Within HSE06-D3(BJ)//r²SCAN+rVV10, the reaction PH3(g) → PH2* + H* (dissociative adsorption) at two neighbouring rebonded atoms at a step's foot (bare Si and bare Si) on clean stepped Si(001)-2×1 with rebonded SB steps (surface cell area 4.73 nm²) (remark: r2SCAN+rVV10 missed its lab check on barriers; other bonds change too; the steps were kept buckled, though a level form with spins is lower in some methods) is found to have an activation barrier (from the adsorbed state) of 0.26 eV and a transition-state energy (relative to the separated reactants) of -1.26 eV.
The reaction PCl3 → PCl2* + Cl* (opening one of the surface's Si-O bonds) on amorphous SiO2 dried to 1.4 free OH per nm², with strained Si atoms exposed (1.45 nm² surface unit cell) was studied in optB88-vdW//r²SCAN+rVV10 (remark: r2SCAN+rVV10 missed its lab check on barriers; one patch of a glass that a learned potential made; the slab has a lower form), where its activation barrier (from the adsorbed state) equals 0.61 eV and its transition-state energy (relative to the separated reactants) equals -0.15 eV.